DFT results

Within r²SCAN+rVV10//rev-vdW-DF2, HCN* dissociation to CH* + N* on F/Ru(0001) with 7.9 F atoms/nm² (1.02 nm² cell) (remark: not checked against measurements) is found to have a ΔE_rxn (species adsorbed separately) of -1.40 eV.
The reaction Mo(NtBu)2(NMe2)2 → Mo(NtBu)2(NMe2)* + NMe2* (Mo(NtBu)2(NMe2)2 = bis(tert-butylimido)bis(dimethylamido)molybdenum) at a full inhibitor layer of acetylacetone (enol) (bound by Hacac → C5H7O2* + ½ H2; 3.3 per nm²), less one molecule per cell, on bare Mo(110) (1.54 nm² cell) was studied in rev-vdW-DF2//r²SCAN+rVV10 (remark: not checked against measurements; a product has no bond to the surface, and might desorb), where its adsorbed-product state energy with respect to the isolated reactants equals -0.22 eV.